Calculations on a Se atom (bonded to 3 Ir of the surface) of reacted H2Se (split into Se (on Ir) and 2 × H (on Ir)) on uncovered (111) face of iridium (θ = 0.98 nm⁻²) with r2SCAN ΔSCF on r2SCAN+rVV10 geometries (remark: its lab check passed, but had no case like this; its calibration, in a metal, may not carry over; other products may be lower) yield an E_B(Se 3d5/2) (E_F = 0, calibrated to one experimental line) of 54.39 eV. With scalar-relativistic MP2, we obtain for a free pair of neutral silver and barium atoms (for the lowest-energy unrestricted determinant found) (remark: unlike r2SCAN's) a N↑ − N↓ at 0.7 Å separation of 5.